First-principles data

a Σ19(116) grain boundary in Cu with C in hole 1 and C in hole 3 and C for its roomy atom, in a 2-fold cell by PET-MAD (a learned potential, grain ang: 15, relaxed ang: 11) => segregation energy normalized by the number of defects -0.575 eV, grain boundary expansion 0.492 Å
(10-15) grain boundary in Ru with C in hole 1 and C in hole 2 and O for its roomy atom by PET-MAD (a learned potential) => segregation energy normalized by the number of defects -0.976 eV, grain boundary excess energy 0.266 J/m2, grain boundary expansion 0.789 Å
Si hopping along Si³⁺-O-Si⁴⁺ at a Si(110)/SiO2 interface, model A (across 1: Si-O-Si 125°) at -0.1% strain by r²SCAN (VASP, on a learned potential's structure) => defect formation energy relative to the atom in c-Si 3.17 eV, energy difference for the hop (final minus initial) 0.268 eV, migration barrier Em 0.363 eV
phosphorus jump along the O–Ge–O linkage, where germanium replaces Si⁴⁺, around site 28 in model A of the Si(001)–SiO2 interface (Si–O–Si bond angles 148° and 148°) by hybrid DFT (HSE06) => energy difference for the hop (final minus initial) 0.03 eV, migration barrier Em 1.62 eV
the insertion of GeCl2 into H3C-SiH3 by CCSD(T) at the basis limit => insertion TS energy relative to isolated reactants 165.00 kJ mol⁻¹, ΔrE -56.16 kJ mol⁻¹, singlet–triplet splitting of the attacking species 273.47 kJ mol⁻¹
Co Σ5(210) GB with B_i (site 1) + O_i (site 2) by PET-OMATPES (a learned potential) => segregation energy normalized by the number of defects -1.64 eV, grain boundary excess energy -2.31 J/m2, grain boundary expansion 1.43 Å
O on Hf(0001) under +2% strain by HSE06 (our DFT code) => Ead of O at 1/4 ML coverage -6.45 eV, differential O adsorption energy from 1/4 to 1/2 ML -6.28 eV, differential O chemisorption energy (1/2 → 1 ML) -5.54 eV
jump of sodium along O–Si(IV)–O around site 18 in model D of amorphous SiO2 (∠Si–O–Si = 116° and 148°) by r²SCAN (VASP, relaxed) => energy difference for the hop (final minus initial) 0.421 eV, migration barrier Em 3.64 eV
Si hopping along Si⁰-C(for Si²⁺)-O at a Si(001)/SiO2 interface, model B (entry 12: Si-Si 2.34 Å, Si-O-Si 138°) at +4.0% strain by PET-MAD (a learned potential) => defect formation energy relative to the atom in c-Si 3.00 eV, energy difference for the hop (final minus initial) -3.34 eV
a Σ13(134) grain boundary in Rh with F in hole 2 by DFT (r2SCAN) => segregation energy normalized by the number of defects -2.46 eV, grain boundary excess energy 0.543 J/m2, grain boundary expansion 0.555 Å, specific GB resistivity γ 0.4365 fΩ m²
atomic oxygen on a Ru monolayer on Rh/Ru(0001) at a strain of +2% by RPA (VASP) => Ead of O at 1/4 ML coverage -2.99 eV, differential O adsorption energy from 1/4 to 1/2 ML -2.51 eV, differential O chemisorption energy (1/2 → 1 ML) -2.04 eV
B hop along Si²⁺-O-Si³⁺ at Si(001)/SiO2 (interface model B, across site 19, ∠Si-O-Si = 148°, ε = -1.2%) by PET-MAD (a learned potential) => defect formation energy relative to the atom in c-Si 2.60 eV, energy difference for the hop (final minus initial) 0.528 eV
a-Ti0.50Si0.50/Si (wide contact sample 3, dopant: P_Si, plane 5, site 3, NN: 4 Si) by a tunnelling model on HSE06 with spin–orbit coupling => log₁₀ of the contact resistance-area product in Ω·cm² -9.46
the insertion of SiH(OH) into H3Si-OH by OrbMol (a learned potential, on PBE0 structures) => prereactive complex binding energy 35.14 kJ mol⁻¹, insertion TS energy relative to isolated reactants 0.33 kJ mol⁻¹, ΔrE -181.99 kJ mol⁻¹
S substituting for Si in plane 2 (site 1, 4 Si neighbors) at the a-Ti0.50Si0.50/Si interface, sample 14 by r²SCAN (VASP, relaxed) => energy of segregation from the bulk -1.77 eV, electron SBH shift 0.00315 eV, dopant-induced volume change -10.4 Å3
W Σ17(530) GB with interstitial F (site 1), interstitial S (site 3) and a tight-site vacancy by DFT (r2SCAN) => segregation energy normalized by the number of defects -3.26 eV, grain boundary excess energy -0.668 J/m2, grain boundary expansion 1.31 Å
4-fold supercell of the copper Σ3(111) grain boundary containing an open-site vacancy and a compressed-site vacancy by DFT (r2SCAN) => segregation energy normalized by the number of defects -0.156 eV, grain boundary expansion 0.735 Å, specific GB resistivity γ 0.3143 fΩ m²
oxygen on Zr(0001), after 30 L of O2 at 300 K by r²SCAN (VASP) => differential O adsorption energy at the final coverage -6.12 eV, average O adsorption energy -6.20 eV
As hop along an interfacial Si(III)-O-Si(III) unit in Si(001)/SiO2 with interface roughness (across site 21, bridge angle 146°) by PET-MAD (a learned potential) => defect formation energy relative to the atom in c-Si 4.05 eV, migration barrier Em 0.328 eV
Al hopping along O-Si⁴⁺-NH(for O) in amorphous SiO2, model A (around 79: Si-O-Si 137° and 138°) at -1.5% strain by hybrid DFT (HSE06) => energy difference for the hop (final minus initial) 0.530 eV, migration barrier Em 1.88 eV
chemisorbed oxygen on Ni(111) by r²SCAN (our DFT code) (remark: may be unconverged) => work function change at 1/4 ML 0.89 eV
Al substituting for Si in plane 4 (site 1, 4 Si neighbors) at the a-Mo0.33Si0.67/Si interface, sample 1 by r²SCAN (VASP, relaxed) => energy of segregation from the bulk -0.406 eV, electron SBH shift 0.594 eV, dopant-induced volume change 1.62 Å3
oxygen adsorbed on a single atomic layer of aluminum on platinum (111) subjected to -0.5% strain by r²SCAN (our DFT code) => Ead of O at 1/4 ML coverage -4.77 eV, differential O adsorption energy from 1/4 to 1/2 ML -5.10 eV
Σ11(113) W grain boundary with B segregated to interstitial site 1 by r²SCAN (our DFT code, on a learned potential's structure) => specific GB resistivity γ 1.453 fΩ m²
As for Ge in plane 3 (site 1, with 4 Ge as neighbours) at a contact of amorphous Ti0.50Ge0.50 on Ge, sample 2 by HSE06 (VASP, unrelaxed) => energy of segregation from the bulk -0.513 eV, electron SBH shift -0.612 eV
arsenic incorporated in the film on the silicon site surrounded by 7 titanium and 1 silicon atoms (site 9) in sample 1 of silicon contacted with amorphous Ti0.62Si0.38 by a tunnelling model on HSE06 with spin–orbit coupling => log₁₀ of the contact resistance-area product in Ω·cm² -9.11
O* on the Ta monolayer of Ta/W/Mo(110) with +2% applied strain by r²SCAN (our DFT code, free layers: 2, k points: 12, layers: 5, spin orbit: False) => Ead of O at 1/4 ML coverage -5.16 eV, work function change at 1/4 ML -0.23 eV
B impurity occupying the Si site with 2 Ge and 2 Si neighbours on the film side of the interface between Si0.5Ge0.5 and amorphous Ti0.33(Si,Ge)0.67 (site 1, sample 3) by PET-MAD (a learned potential, unrelaxed) => energy of segregation from the bulk 0.102 eV
a Σ17(530) grain boundary in Cu with S in hole 1 by PET-MAD (a learned potential) => segregation energy normalized by the number of defects -0.739 eV, grain boundary expansion 0.627 Å
B_i in the film of the a-Ti0.50Si0.50/Si contact stack (site 1, coordination shell of 1 Ti, sample #1) by PET-MAD (a learned potential, unrelaxed) => energy of segregation from the bulk 1.23 eV
Ru (10-11) grain boundary by LDA (SIESTA, unrelaxed, basis: double-ζ polarised) => specific GB resistivity γ 0.28 fΩ m²
insertion reaction of AlCl with the H3Si-Cl bond by OrbMol (a learned potential, on PBE0 structures) => prereactive complex binding energy 15.76 kJ mol⁻¹, insertion TS energy relative to isolated reactants 73.06 kJ mol⁻¹, ΔrE -124.34 kJ mol⁻¹